DFT results

cubic molybdenum monocarbide (space group F-43m, cubic) by PET-MAD-S 1.6 (machine-learned potential) (remark: without LO-TO splitting) => highest optical phonon frequency at Γ 522 1/cm
trigonal PbZnS2 (space group P3m1, trigonal), using the HgZnS2 cell parameters by revPBE (remark: without LO-TO splitting) => highest optical phonon frequency at Γ 362 1/cm